DFT results

Within GGA-PBEsol, vacancy-mediated Be diffusion on the Al sublattice in theta-aluminum(III) oxide (C2/m) (path: the lowest for long-range travel along one line, charge -4) (remark: the pair may not be bound; not checked against measurements) is found to have a migration barrier of 2.22 eV.
Within r2SCAN+rVV10, the etch step (*O)3SiH + H2O(g) → (*O)2SiH(OH) + *OH (H2O breaking the Si-O back bond) on α-SiO₂ (cristobalite) (101) with 4.9 surface Si-H per nm² (1.63 nm² cell) is found to have a pre-reaction highest occupied energy level of the slab with respect to vacuum of -8.13 eV, a vacuum-aligned LUMO level of the starting slab of -0.74 eV and a dipole change Δμ per cell along the outward surface normal (TS minus starting surface) of 0.25 e Å.
Within rev-vdW-DF2, the TiF₄ adsorbate on the Al termination of Al₃Ti(110) with an existing CH₃CH(CH₂)CH₃ adlayer (3.6 CH₃CH(CH₂)CH₃ nm⁻²) (1.4 nm² cell) is found to have a d_min(Ti_ads-Ti_surf) of 2.62 angstrom, a shortest adsorbate-to-substrate Ti–Al bond distance of 2.83 angstrom, a shortest adsorbate-to-substrate F–Al bond distance of 1.85 angstrom and a r_max(Ti–F), adsorbate-internal bonds of 2.00 angstrom.
Within HSE06, a Fe_Be center in bromellite (beryllium monoxide) is found to have a r_min(Fe–O), charge state q = +2 of 1.80 angstrom, a magnitude of the Fe displacement from its lattice site for defect charge +2 of 0.27 angstrom, a r_min(Fe–O), charge state q = +1 of 1.83 angstrom, a magnitude of the Fe displacement from its lattice site for defect charge +1 of 0.05 angstrom, a r_min(Fe–O), charge state q = 0 of 1.89 angstrom and a magnitude of the Fe displacement from its lattice site for defect charge 0 of 0.04 angstrom.
Within PBEsol on HSE06 geometries, a V_O center in indium gallium zinc oxide (P2/m) (Ga and Zn ordered in rows, charge +1, spin 1/2, on the O site with 3 In and 1 Zn at a mean 2.12 Å, about Cs symmetry, nucleus: In with 5 O at 2.12 to 2.20 Å, with the most spin) (remark: this charge is never the stable one; the isotropic part lacks core polarization) is found to have an indium-115 isotropic HFC constant of 965 MHz and a b(¹¹⁵In) (A∥ = a + 2b) of 22.1 MHz.
near-interface oxygen vacancy in a-Y₂O₃/a-SiO₂ (1.3 Å into the amorphous SiO2 from interface 1, at a site bonded to 2 Si + 1 Y, Fermi level at the VBM of amorphous Y2O3, against O2 molecules) was studied in r²SCAN (remark: one site in one model; not checked against measurements), where its E_f (q = 0) equals 5.83 eV.
Within rev-vdW-DF2, CH₂CHCHCCH₂(ads) → CH₂CCHCCH₂(ads) + H(ads) on Al/Cu-terminated η2-CuAl(001) in the b < c < a axis setting is found to have a length of the breaking C-H bond in the transition state of 1.65 angstrom, a rigid-slab imaginary frequency at the first-order saddle point, given as a positive number of 988 cm^-1, a q_Bader(ads) at the TS of -2.68 e and a zero-point energy correction to the forward activation energy of -0.22 eV.
Within PW6B95-D3(BJ)//ωB97X-D3(BJ), the gas-phase ligand exchange Co(acac)2 + AlH(CH3)2 → CoH(acac) + Al(acac)(CH3)2 (acac: acetylacetonate) (remark: not checked against measurements) is found to have a quartet-path TS enthalpy at 298 K, elementary step 2 of 2, from separated reactants of -105.0 kJ mol⁻¹.
An O atom (bonded to 2 In and 1 Ga; 3.14 Å from the defect) at interstitial H (charge +1; as a hydroxyl; nearest metals In at 2.6 Å, Ga at 2.6 Å, Ga at 2.7 Å, In at 2.9 Å and In at 2.9 Å) in amorphous ternary oxide containing indium and gallium in a mole ratio of 3 to 1 was studied in r²SCAN (remark: not checked against measurements; a learned potential made the glass; without the cell's charged background, about 0.2 eV higher per unit of positive charge; with the core hole its sign may differ), where its initial-state O 1s core-level binding energy shift relative to the O average in the defect-free film equals 0.05 eV and its initial-state O 1s core-level binding energy shift relative to the same atom in the defect-free structure equals 0.11 eV.
Within r2SCAN on HSE06 geometries, the (C_B–Si_B) defect complex in h-boron nitride (P6₃/mmc) (at the measured lattice, charge +1, spin 1/2, about C1 symmetry, nucleus: Si with 3 N at 1.68 to 1.74 Å, part of the defect and with the most spin) (remark: the isotropic part lacks core polarization) is found to have a ²⁹Si a_iso of -934 MHz and an anisotropic ²⁹Si hyperfine constant b (A∥ = a + 2b) of -61.0 MHz.
Within HSE06, the (B_Ga–P_N) defect complex in wurtzite gallium mononitride (P6₃mc) (charge +1, spin 1/2, about Cs symmetry, nucleus: B with 3 N at 1.57 to 1.58 Å and 1 P at 2.15 Å, part of the defect, 2.15 Å from the atom with the most spin) (remark: this charge is never the stable one; in a test radical the isotropic part was over 25% off the all-electron value) is found to have a smallest-magnitude principal value of the ¹¹B hyperfine tensor of -13.4 MHz, a middle ¹¹B hyperfine tensor eigenvalue (ordered by magnitude) of -27.5 MHz, a largest-magnitude principal value of the ¹¹B hyperfine tensor of -27.6 MHz and a core-polarization correction to the ¹¹B Fermi-contact hyperfine coupling of -3.26 MHz.
Within RPBE//r2SCAN+rVV10, initially bare anatase TiO2(001), after adsorbing 0.8 HCl per nm² (1.28 nm² cell) (remark: a rebuilt layer, which a real surface needn't reach; the starting surface has a lower form) is found to have a surface-modification-induced change in vacuum level relative to the electrostatic potential at the slab center of 0.53 eV.
H at an interstitial site in amorphous In-Nb oxide (In:Nb = 5:1 at. ratio) (mean over sites) was studied in r²SCAN (remark: a learned potential made the glass; not checked against measurements; the RPA puts such levels lower in energy; single trapped electrons weren't searched, and may be lower in hybrids; some of its traps are shallow in r2SCAN, and may ionise in a larger cell), where its Ec − ε(−1/+1) equals -0.67 eV and its EC − ε(+1/-1) after any downhill hop in each charge state equals -0.63 eV.
A N_Se center in 2H-tungsten(IV) selenide (2H polytype, at the measured lattice, charge 0, C3v symmetry, local vibrational mode: the 2nd highest of 3, 2-fold degenerate) was studied in RPBE, where its harmonic vibrational frequency equals 568 cm^-1.
Within HSE06, the (In_Hf–Nb_Hf) defect complex in monoclinic hafnium(IV) oxide (P2₁/c) (charge +1, spin 1/2, about C1 symmetry, nucleus: In with 7 O at 2.09 to 2.34 Å, part of the defect, 2.21 Å from the atom with the most spin) (remark: the isotropic part lacks core polarization) is found to have an indium-115 isotropic HFC constant of -68.9 MHz and a b(¹¹⁵In) (A∥ = a + 2b) of -1.71 MHz.
Within HSE06-D3(BJ)//r2SCAN+rVV10 with a ωB97M-V cluster correction, the etch step (*Ge)SiBr3 + HF(g) → *GeH + SiBr3F(g) (HF breaking the last Si-Ge back bond) on H-terminated Ge(111) (one H per surface Ge atom) (1.25 nm² cell) (remark: r2SCAN+rVV10 missed its lab check on barriers) is found to have an activation energy from the adsorbed state of 2.11 eV, a TS energy relative to isolated reactants of 1.92 eV and a reverse barrier from the adsorbed products of 2.84 eV.
Within r2SCAN+rVV10, a TiO₂/GeO₂ superlattice (anatase structure, (001) orientation) (2 and 1 cation planes in turn, stress-free) (remark: not checked against measurements) is found to have an energy relative to 0.667 anatase TiO2 + 0.333 rutile GeO2 of 143.4 meV per formula unit.
the dissociation of adsorbed cyclo[CH(SiCl₃)CHCHCHCH] into adsorbed Cp and SiCl₃ on the Si-terminated HfSi(210) surface (lattice parameters b < c < a) was studied in RPBE//rev-vdW-DF2 (remark: not checked against measurements), where its reaction energy relative to isolated adsorbed species, without coadsorbate interactions equals -1.83 eV.
An O atom (neighbours Zn at 2.07 Å (which has 5 O), In at 2.08 Å (5 O), In at 2.10 Å (6 O), In at 2.20 Å (6 O)) in amorphous In-Zn oxide (In:Zn = 5:1) (defect-free, quenched sample 1, 1 eV broadening, energy scale calibrated to ZnO's measured peak) was studied in LAK with a full core hole on r2SCAN geometries (remark: not checked against measurements; a learned potential made the glass), where its O K-edge σ_abs at peak 1 of 2 equals 0.85 Mb and its σ_peak (O K-edge, 2nd of 2 peaks) equals 0.68 Mb.
An O atom (bonded to 2 Ga and 1 Zn at 1.84 to 1.97 Å) in amorphous Ga-Zn oxide (Ga:Zn = 5:1) (defect-free, quenched sample 3) was studied in r²SCAN (remark: such values missed their lab check; a learned potential made the glass), where its nuclear quadrupole coupling constant C_Q of ¹⁷O equals 5.69 MHz and its asymmetry parameter η of the electric field gradient tensor equals 0.30.
The close-packed ledge of type A, with a fourfold microfacet, on (111)-oriented surfaces of cobalt metal (Fm3̄m) (unreconstructed, one layer high, from the vicinal (223) surface with terraces 9.9 Å wide) was studied in RPBE on rescaled PBEsol geometries (remark: the same calculation in r2SCAN+rVV10 missed its lab check), where its ledge formation energy per edge repeat unit equals 420 meV and its step formation energy β per unit length equals 167.3 meV/Å.
polar orthorhombic (Pca21) Hf₀.₅Zr₀.₅O₂ with Er on 6.25% of the cation sites and compensating vacancies on 1.56% of the O sites ((001) film at -2% biaxial strain, one quasi-random Hf15Zr15Er2O63 cell, uniform polarization reversal through the tetragonal structure) was studied in GGA-PBEsol (remark: the same calculation in r2SCAN+rVV10 missed its lab check; real films switch at far lower fields), where its intrinsic coercive field from the maximum slope of the switching path, forward equals 9.8 MV/cm and its backward-switching intrinsic Ec, from the steepest gradient of the energy–polarization path equals 7.4 MV/cm.
Within ωB97X-D3(BJ), the gas-phase ligand exchange Sn(C2H5)Cl3 + Zn(C2H5)2 → Sn(C2H5)2Cl2 + Zn(C2H5)Cl is found to have an activation entropy ΔS‡ at 298 K and 1 bar for the singlet pathway from isolated reactants of -204.2 J/(mol K) and a zero-point energy of the singlet transition state relative to the separated reactants of 3.4 kJ mol⁻¹.
an O vacancy near the SiO₂/4H-SiC(11̄00) interface (5.5 Å into the amorphous SiO2 from interface 1, at a site bonded to 2 Si) was studied in r²SCAN (remark: one site in one model; shallow levels aren't counted), where its lowest-formation-energy charge state with the Fermi level at the valence band edge of 4H-SiC equals 2 e and its q at EF = E_CBM (4H-SiC) equals 0.00 e.
Within r²SCAN, antipolar orthorhombic ZrO₂ (space group Pbca) in which lanthanum and scandium substitute for 6.25% and 6.25% of the cations, respectively, and 3.12% of the oxygen sites are left empty to compensate (stress-free, one quasi-random Zr28La2Sc2O62 cell) (remark: not checked against measurements) is found to have a smallest pseudocubic lattice constant of 5.064 angstrom, a pseudocubic lattice parameter bpc, with apc ≤ bpc ≤ cpc of 5.149 angstrom and a maximum pseudocubic lattice parameter of 5.287 angstrom.
A Cl atom (in Cl4Mo; bonded to Mo, and to Cu of the surface; one of 2 alike) of the adsorbed product of the step MoCl5 → MoCl4* + Cl* on adsorbate-free Cu (110) facet (coverage 0.93 per nm²) was studied in PBEsol ΔSCF on r2SCAN+rVV10 geometries (remark: its lab check passed, but had no case like this; the product may have lower forms), where its EB(Cl 2p3/2) (EF = 0, calibrated to one experimental line) equals 198.57 eV.
Within optB88-vdW//rev-vdW-DF2, the reaction CH3CH2OH* → CH3CHOH* + H* on Rh(111) precovered with 1.3 hfac per nm² (1.57 nm² cell, hfac: hexafluoroacetylacetonate) (remark: not checked against measurements) is found to have a reaction energy relative to isolated adsorbed species, without coadsorbate interactions of 0.13 eV.
A C atom (in C2H5; bonded to 2 H and C, and to Pt of the surface; one of 2 alike) of reacted AlEt3 (split into C2H5Al (on Pt) and 2 × C2H5 (on Pt)) on adsorbate-free Pt (111) facet (coverage 0.94 per nm²) was studied in PBEsol ΔSCF on r2SCAN+rVV10 geometries (remark: not checked against measurements; other products may be lower), where its core-level C 1s binding-energy shift (relative to C bonded to 2 H, C and Al in gaseous AlEt3, after adding the adsorbate-free surface's work function) equals -0.29 eV.
An Oᵢ center in cubic diindium trioxide (charge -2, C3 symmetry, atom: the defect's O, with 4 In and 6 O as neighbours) was studied in r²SCAN, where its on-site IFC along the stiffest principal axis (rest of the lattice fixed) equals 17.4 eV/Å², its second-largest eigenvalue of the single-atom Hessian (all other atoms frozen) equals 17.3 eV/Å² and its on-site force constant along the softest direction (all other atoms fixed) equals 10.3 eV/Å².
The band of the rock of CH3 bonded to Si (the highest in wavenumber of 3 such; 3 modes per cell) at the reacting site after the step O-H* + SiMe3(NMe2) → O-SiMe3* + HNMe2 on (0001)-oriented β-Si₃N₄ with 6.0 OH and 6.0 NH surface species per nm² (1.5 nm² cell) was studied in r2SCAN+rVV10 (remark: such values missed their lab check in r2SCAN+rVV10; the product may have lower forms), where its harmonic wavenumber of the lowest mode in the band equals 854 cm^-1, its maximum harmonic wavenumber among the band's modes equals 871 cm^-1, its harmonic frequency (E ⊥ surface) equals 870 cm^-1 and its ν̃_harm for in-plane polarised light equals 859 cm^-1.
The reaction Si-O + H2 → Si-H + H-O of one molecule with one Si-O bond in a-SiOₓ (x = 1.5, Si₄₄O₆₆ model) (at one 1.66 Å bond picked for a low transition state, with the attacked Si bonded to 3 O and 1 Si, and the leaving O to 2 Si at an angle of 121° to the bond) was studied in PBE0-D3(BJ) on r2SCAN+rVV10 geometries (remark: not checked against measurements; the glass is a bond-switching model), where its pre-reaction complex (PRC) formation energy from the free gas molecule and the empty glass host equals -0.09 eV.
The etch step (*F)(*P)(*PF)2InF2 → the surface without it + InF3(g) (InF3 leaving; once the site has reacted with 3 F2) on adsorbate-free InP(110) (1.47 nm² cell) was studied in r2SCAN+rVV10 (remark: not checked against measurements; other bonds change too), where its reaction energy to the separated products equals 2.70 eV and its E_des of the gaseous product equals 2.19 eV.